| Crystal | System | Theory | Shortest Mo_ads–Mo_surf distance [angstrom] | Nearest surface Mo distance from adsorbate N [angstrom] | Carbon–carbon bond length in the adsorbate [angstrom] | Longest intra-adsorbate Mo-N bond length [angstrom] | Longest intra-adsorbate C-N bond length [angstrom] |
|---|---|---|---|---|---|---|---|
| Mo((CH3)3CN)2(N(CH3)2)2 adsorbed on Mo(110) precovered with 4.6 O per nm² | surface cell area 1.75 nm² | rev-vdW-DF2 | 2.66 | 1.95 | 1.54 | 2.19 | 1.50 |